Ta2BSe2 (space group P63/mmc) | r2SCAN+D4, from the Fermi surface | ⟨ħω_p⟩ 3.11 eV
Pa3Co4Ni2Ga5 (space group Immm) | r2SCAN, from the Fermi surface | ⟨ħω_p⟩ 2.76 eV
Nb4C2PBr2 (space group R3m) | r2SCAN+rVV10, from the Fermi surface | ⟨ħω_p⟩ 3.78 eV
Y5Ga3 (space group P63/mcm) | r2SCAN, from the Fermi surface | ⟨ħω_p⟩ 1.73 eV
gamma-TiH (space group P42/mmc) | r2SCAN, from the Fermi surface | ⟨ħω_p⟩ 3.29 eV
YThCCl2 (space group P3m1) | r2SCAN+rVV10, from the Fermi surface | ⟨ħω_p⟩ 2.71 eV
Pd2Te2I (space group P-3m1) | r2SCAN+rVV10, from the Fermi surface | ⟨ħω_p⟩ 4.32 eV
BiPd2Te3 (space group P3m1) | r2SCAN+rVV10, from the Fermi surface | ⟨ħω_p⟩ 4.77 eV
Zr3Os (space group Fm-3m) | PBE, from the Fermi surface | ⟨ħω_p⟩ 6.37 eV
TiMo5P2 (space group I222) | r2SCAN, from the Fermi surface | ⟨ħω_p⟩ 2.36 eV
Li3Ba2BiTe3 (space group Pmm2) | r2SCAN+rVV10, from the Fermi surface | ⟨ħω_p⟩ 3.86 eV
Heusler Ir2MnAl | r2SCAN, from the Fermi surface | ⟨ħω_p⟩ 4.56 eV
TaPd (space group P4/nmm) | r2SCAN, from the Fermi surface | ⟨ħω_p⟩ 4.94 eV
LaH4 (space group I4/mmm) | r2SCAN+rVV10, from the Fermi surface | ⟨ħω_p⟩ 4.91 eV
SrAuSb (space group P-6m2) | PBE, from the Fermi surface | ⟨ħω_p⟩ 2.11 eV
SrIn2 (space group P63/mmc) | r2SCAN+rVV10, from the Fermi surface | ⟨ħω_p⟩ 1.59 eV
KP2 (space group Cmcm) | r2SCAN+rVV10, from the Fermi surface | ⟨ħω_p⟩ 2.38 eV
A15 Nb3Sb | r2SCAN, from the Fermi surface | ⟨ħω_p⟩ 2.35 eV
ZrTc2 (space group P63/mmc) | r2SCAN, from the Fermi surface | ⟨ħω_p⟩ 3.89 eV
Ca2Pd2Be (space group Immm) | r2SCAN, from the Fermi surface | ⟨ħω_p⟩ 5.09 eV
ScAlC (space group Cmcm) | r2SCAN, from the Fermi surface | ⟨ħω_p⟩ 2.63 eV
NdIrPt2Be2 (space group Cccm) | r2SCAN+rVV10, from the Fermi surface | ⟨ħω_p⟩ 5.17 eV
γ′-TaCo3 | r2SCAN, from the Fermi surface | ⟨ħω_p⟩ 4.10 eV
LuCoC (space group P42/mmc) | r2SCAN+rVV10, from the Fermi surface | ⟨ħω_p⟩ 2.64 eV